reaction Rh(EtCp)(chd)* → Rh(cyclo[C(CHCH3)CHCHCHCH])(chd)* + H* on Rh(100), chd: 1,3-cyclohexadiene
functional: harmonic transition-state theory on rev-vdW-DF2
remark: this method missed its lab check on barriers; a bond is so stretched that an adsorbate may be little more than its pieces; an adsorbate's ring lies on the surface, and has nearly left its metal
log10 of the reverse rate constant in s⁻¹ at 300 °C, per site at unit coverages: -16.7

the reaction Ru(PF3)3* → Ru(PF3)2* + PF3* on Ru(0001)
functional: harmonic transition-state theory on optB88-vdW//rev-vdW-DF2
remark: the same calculation in rev-vdW-DF2 missed its lab check on barriers; a ligand is bound by another atom than usual; an earlier saddle may be higher
log10 of the reverse rate constant in s⁻¹ at 300 °C, per site at unit coverages: 8.0